zinc-blende beryllium sulphide by r2SCAN -> shear modulus G 70 GPa, Young's modulus 169 GPa
As3Se2 (R-3m) by r2SCAN+D4 -> shear modulus G 17 GPa, Young's modulus 43 GPa